First-principles data

BiSb3S4Br4 (P1) by rVV10 -> compression modulus 25 GPa
tetragonal NbMo3 (P4/mmm, no. 123) by PET-OMAD-S (machine-learned potential) -> compression modulus 230 GPa
YZr3Al8 (P3m1) by PET-OMat-S (machine-learned potential) -> compression modulus 102 GPa
W3GeO8 (Immm) by PET-OMAD-S (machine-learned potential) -> compression modulus 240 GPa